Formula, Case, Theory, Remark, Quadrupole coupling C_Q of ¹⁷O [MHz], Field-gradient asymmetry η
low-density a-InGaZnO4 model with ρ = 5.24 g·cm⁻³, "O atom (bonded to 1 In, 1 Ga and 1 Zn; 3.22 Å from the defect) at an O vacancy (charge +2; the missing O was bonded to 2 Ga and 1 Zn; nearest metals Ga at 2.3 Å, Ga at 2.8 Å, Zn at 3.4 Å and In at 4.0 Å)", DFT (r2SCAN), such values missed their lab check; a learned potential made the glass, 4.59, 0.78